CH3N* dissociation to CH2N* + H* on the RuAl(110) surface exposing both Al and Ru
functional: r2SCAN+rVV10//rev-vdW-DF2
remark: not checked against measurements; the slab's lower magnetic state isn't used
ΔE of reaction with adsorbates at infinite separation: -0.32 eV